Formula, System, Theory, Remark, Result
gaseous AlCl2(OMe)⁻, "doublet, anion of: dichloro(methoxo)aluminium", ωB97X-D3(BJ), -, zero-point vibrational energy 1.208 eV; lowest harmonic frequency 55 cm-1; highest harmonic vibrational frequency 3026 cm-1
gaseous InMe(OSiMe3)⁻, "singlet, anion of: methyl(trimethylsiloxo)indium", ωB97X-D3(BJ), -, zero-point vibrational energy 4.036 eV
gaseous In(allyl)3⁺, "doublet, cation of: tris(allyl)indium", ωB97X-D3(BJ), -, zero-point vibrational energy 5.713 eV
gaseous AlCl2(OiPr)⁺, "doublet, cation of: dichloro(isopropoxo)aluminium", ωB97X-D3(BJ), -, zero-point vibrational energy 2.709 eV
gaseous MoClBr2⁻, "quintet, anion of: dibromochloromolybdenum", ωB97X-D3(BJ), -, zero-point vibrational energy 0.060 eV
gaseous AuCl(PF3)⁻, "doublet, anion of: chloro(trifluorophosphine)gold", ωB97X-D3(BJ), -, zero-point vibrational energy 0.259 eV; lowest harmonic frequency 72 cm-1; highest harmonic vibrational frequency 810 cm-1
gaseous IrCp(C2H4)⁺, "doublet, cation of: (cyclopentadienyl)(ethylene)iridium", ωB97X-D3(BJ), -, zero-point vibrational energy 3.786 eV
gaseous HfCl(NMe2), name: chloro(dimethylamido)hafnium, ωB97X-D3(BJ), -, zero-point vibrational energy 2.261 eV
gaseous CCl3I⁺, "doublet, in loosely held pieces, cation of: trichloroiodomethane", ωB97X-D3(BJ), -, zero-point vibrational energy 0.242 eV; lowest harmonic frequency 38 cm-1; highest harmonic vibrational frequency 1087 cm-1
gaseous Hf(SiH3)(OMe)3⁻, "doublet, anion of: trimethoxo(silyl)hafnium", ωB97X-D3(BJ), the ion is at best metastable, zero-point vibrational energy 3.965 eV
gaseous BMe2(OH2)⁺, "singlet, cation of: aquadimethylboron", ωB97X-D3(BJ), -, zero-point vibrational energy 2.825 eV
gaseous SiMe2Et, name: ethyldimethylsilicon, ωB97X-D3(BJ), -, zero-point vibrational energy 3.796 eV
gaseous TaO2Br, name: bromodioxotantalum, ωB97X-D3(BJ), -, zero-point vibrational energy 0.180 eV
gaseous ZrCl3(NEt2)⁺, "doublet, cation of: trichloro(diethylamido)zirconium", ωB97X-D3(BJ), -, zero-point vibrational energy 3.870 eV
gaseous SiBr2, name: dibromosilylene, ωB97X-D3(BJ), -, zero-point vibrational energy 0.061 eV
gaseous CoCl2(NCMe), name: (acetonitrile)dichlorocobalt, ωB97X-D3(BJ), -, zero-point vibrational energy 1.346 eV
gaseous SiCl2(OH), name: dichloro(hydroxo)silicon, ωB97X-D3(BJ), -, zero-point vibrational energy 0.474 eV; lowest harmonic frequency 158 cm-1; highest harmonic vibrational frequency 3903 cm-1
gaseous AlMe3(SMe2)⁺, "doublet, cation of: (dimethyl sulfide)trimethylaluminium", ωB97X-D3(BJ), -, zero-point vibrational energy 5.000 eV
gaseous InH3(NMe3)⁺, "doublet, in loosely held pieces, cation of: trihydrido(trimethylamine)indium", ωB97X-D3(BJ), -, zero-point vibrational energy 3.756 eV
gaseous RhCp(CO)(py)⁻, "doublet, anion of: carbonyl(cyclopentadienyl)(pyridine)rhodium", ωB97X-D3(BJ), -, zero-point vibrational energy 4.866 eV
gaseous SiCl, name: chlorosilylidyne radical, ωB97X-D3(BJ), -, zero-point vibrational energy 0.034 eV; vibrational frequency (harmonic) 544 cm-1
gaseous iPr⁺, "singlet, cation of: isopropyl radical", ωB97X-D3(BJ), -, zero-point vibrational energy 2.420 eV
gaseous VOBr, name: bromooxovanadium, ωB97X-D3(BJ), -, zero-point vibrational energy 0.093 eV
gaseous CBr2I⁻, "singlet, anion of: dibromoiodomethyl radical", ωB97X-D3(BJ), -, zero-point vibrational energy 0.119 eV